Calculated properties

Q: What does PBE bands corrected to HSE06 with PBE electron-phonon scattering, in an energy-diffusion equation give for 2H-BP (thickness 9 µm, doping 2e15 cm⁻³)?
A: The field at which electrons ionise 10⁴ times per cm is 1.14 MV/cm.